PBEsol predicts that a (100) thin film of FeIrB (about 8 Å thick (on the ordered crystal's own axes), with Co for the outermost Fe) has a ⟨d_NN⟩ of 2.047 Å, a height difference Δz between the highest and lowest atoms of 7.113 Å and a distance from a substituted site to the nearest host atom in the film of 2.044 Å.

r²SCAN gives a (001)-oriented surface of Nb₅Ru₆Pt (Immm, no. 71) (6.3 Å film) a ⟨d_NN⟩ of 2.617 Å, a height difference between the highest and lowest nuclei in the film of 4.629 Å and a shortest nearest-neighbor distance of 2.557 Å.

r²SCAN predicts that a (110)-oriented surface of ScNi (Pm3̄m, no. 221) (8.8 Å film) has a ⟨d_NN⟩ of 2.590 Å, a height difference between the highest and lowest nuclei in the film of 6.746 Å and a shortest nearest-neighbor distance of 2.523 Å.

HSE06 gives a (100)-oriented surface of Rb₂AsOF₅ (I4mm, no. 107) (11.8 Å film) a ⟨d_NN⟩ of 2.021 Å, a height difference between the highest and lowest nuclei in the film of 11.22 Å and a shortest nearest-neighbor distance of 1.652 Å.

r²SCAN predicts that the (001) surface of LaPtGe2 (Cmcm) (8.8 Å film) has a ⟨d_NN⟩ of 2.660 Å, a height difference between the highest and lowest nuclei in the film of 6.937 Å and a shortest nearest-neighbor distance of 2.449 Å.

PBEsol gives the (110) surface of Rh3Ni (Pmmm) (6.5 Å film) a ⟨d_NN⟩ of 2.565 Å, a height difference between the highest and lowest nuclei in the film of 4.220 Å and a shortest nearest-neighbor distance of 2.536 Å.

r²SCAN predicts that a (110)-oriented surface of Ta₃Ru₂Al (P4/mmm, no. 123) (4.2 Å film) has a ⟨d_NN⟩ of 2.600 Å, a height difference between the highest and lowest nuclei in the film of 2.299 Å and a shortest nearest-neighbor distance of 2.559 Å.

HSE06 gives a (112̄0)-oriented surface of KCrO₂ (P6₃/mmc, no. 194) (6.1 Å film) (remark: not the ground state) a ⟨d_NN⟩ of 2.063 Å, a height difference between the highest and lowest nuclei in the film of 5.985 Å and a shortest nearest-neighbor distance of 1.857 Å.

r²SCAN gives a (100)-oriented surface of Sc₂Cu₂In (P4/mbm, no. 127) (14.3 Å film) a ⟨d_NN⟩ of 2.636 Å, a height difference between the highest and lowest nuclei in the film of 12.83 Å and a shortest nearest-neighbor distance of 2.484 Å.

PBEsol predicts that a (110) thin film of Cu₄Al (about 12 Å thick ({210} on the underlying cubic axes), with Ir for the outermost Cu) has a ⟨d_NN⟩ of 2.479 Å, a height difference Δz between the highest and lowest atoms of 11.08 Å and a distance from a substituted site to the nearest host atom in the film of 2.417 Å.

r²SCAN gives the (100) surface of Sc3Zn7Ga2 (C2/m) (12.7 Å film) a ⟨d_NN⟩ of 2.624 Å, a height difference between the highest and lowest nuclei in the film of 11.34 Å and a shortest nearest-neighbor distance of 2.422 Å.

r²SCAN predicts that a (110)-oriented surface of Ag₉Cu (Pmmm, no. 47) (4.6 Å film) has a ⟨d_NN⟩ of 2.785 Å, a height difference between the highest and lowest nuclei in the film of 2.369 Å and a shortest nearest-neighbor distance of 2.481 Å.

r2SCAN+D3(BJ) predicts that a sheet of TeAsCl (P63mc) (3 layers) has a ⟨d_NN⟩ of 2.743 Å, a height difference Δz between the highest and lowest atoms of 15.71 Å and an average interlayer spacing of 6.284 Å.

PBEsol gives a (010) film of YbF3 (about 10 Å thick, with Br for the outermost F) a ⟨d_NN⟩ of 2.307 Å, a height difference Δz between the highest and lowest atoms of 11.48 Å and a distance from a substituted site to the nearest host atom in the film of 2.900 Å.

r²SCAN predicts that a (112̄0)-oriented surface of MgZr₃Rh₄ (R3̄m, no. 166) (11.4 Å film) has a ⟨d_NN⟩ of 2.694 Å, a height difference between the highest and lowest nuclei in the film of 9.628 Å and a shortest nearest-neighbor distance of 2.587 Å.

r²SCAN predicts that a (101)-oriented surface of CoCuSn₄ (P4/mmm, no. 123) (10.8 Å film) has a ⟨d_NN⟩ of 2.649 Å, a height difference between the highest and lowest nuclei in the film of 9.185 Å and a shortest nearest-neighbor distance of 2.545 Å.

HSE06 gives a (100)-oriented surface of ordered Cs₀.₂Rb₀.₈Br (I4/mmm, no. 139) (9.8 Å film) a ⟨d_NN⟩ of 3.410 Å, a height difference between the highest and lowest nuclei in the film of 7.863 Å and a shortest nearest-neighbor distance of 3.369 Å.

r²SCAN gives a (101)-oriented surface of V₅Cr₄Zn (P4/mmm, no. 123) (8.6 Å film) a ⟨d_NN⟩ of 2.379 Å, a height difference between the highest and lowest nuclei in the film of 7.641 Å and a shortest nearest-neighbor distance of 2.249 Å.

r²SCAN gives a (112̄0)-oriented surface of In₂AlNAs₂ (P3m1, no. 156) (5.9 Å film) a ⟨d_NN⟩ of 2.282 Å, a height difference between the highest and lowest nuclei in the film of 4.890 Å and a shortest nearest-neighbor distance of 2.078 Å.

r²SCAN gives a (112̄0)-oriented surface of Y₃C₂ (R3̄m, no. 166) (7.2 Å film) a ⟨d_NN⟩ of 2.283 Å, a height difference between the highest and lowest nuclei in the film of 5.472 Å and a shortest nearest-neighbor distance of 2.217 Å.

r²SCAN predicts that a (100)-oriented surface of Y₃AsS₂ (Immm, no. 71) (5.9 Å film) has a ⟨d_NN⟩ of 2.733 Å, a height difference between the highest and lowest nuclei in the film of 4.407 Å and a shortest nearest-neighbor distance of 2.641 Å.

r²SCAN gives a (112̄0)-oriented surface of SrCaNiZn (R3m, no. 160) (6.3 Å film) a ⟨d_NN⟩ of 2.678 Å, a height difference between the highest and lowest nuclei in the film of 4.351 Å and a shortest nearest-neighbor distance of 2.304 Å.

HSE06+D3 predicts that a two-dimensional crystal of As₂O₃ (C2, no. 5) (3 layers) has a ⟨d_NN⟩ of 1.774 Å, a height difference Δz between the highest and lowest atoms of 10.92 Å and an average interlayer spacing of 4.645 Å.

r²SCAN gives a (010)-oriented surface of ScTeSe (Cmcm, no. 63) (7.2 Å film) a ⟨d_NN⟩ of 2.779 Å, a height difference between the highest and lowest nuclei in the film of 6.019 Å and a shortest nearest-neighbor distance of 2.736 Å.